Simulation summary

Task: estimate the r2SCAN+U result for Ba3CoMn2O9 in C2/m.
Answer: largest local spin moment inside an integration sphere 2.56 μB

Task: estimate the DFT-r2SCAN result for La2MgAg3Sn4 in P-4m2.
Answer: Sn 5s PDOS per atom integrated over occupied states 1.5, occupied Sn 5s band center relative to the Fermi level -7.54 eV, Sn 5p PDOS per atom integrated over occupied states 3.2 and occupied Sn 5p band center relative to the Fermi level -2.64 eV

Q: What does DFT-r2SCAN give for HfTi3As2P2 in P3m1?
A: The reflectance at a wavelength of 450 nm is 45 %, the reflectance at a wavelength of 550 nm is 48 %, the reflectance at a wavelength of 633 nm is 51 % and the reflectance at a wavelength of 650 nm is 51 %.

Task: estimate the DFT-r2SCAN result for PtGaAl in F-43m.
Answer: shortest Pt–Al distance 2.56 Å and shortest Pt–Ga distance 2.56 Å

Task: estimate the DFT-r2SCAN result for HfZrAl in P63/mmc.
Answer: ε″ (interband, 3 eV) 19 and ε″ (interband, 5 eV) 8.8

Task: estimate the DFT-r2SCAN result for Ca3TaNb3N8 in R-3m.
Answer: Fermi-level density of states g(EF) in the presence of SOC 0.25 per eV per atom and atomisation energy per atom including spin-orbit effects 6.07 eV per atom

Task: estimate the DFT-r2SCAN result for LaMg11Zn in C2/m.
Answer: lanthanum 5d density of states at the Fermi energy per eV per lanthanum atom 1.07, lanthanum 4f density of states at the Fermi energy per eV per lanthanum atom 0.088 and zinc 3d density of states at the Fermi energy per eV per zinc atom 0.003

Task: estimate the DFT-r2SCAN result for MoCrC in P21/c.
Answer: magnitude of the Cr quadrupole coupling constant 9.76 MHz, highest ν_NQR(Cr) 5.41 MHz, principal component of the electric field gradient at the carbon site -0.50 ×10²¹ V/m² and electric field gradient asymmetry η at the carbon nucleus 0.80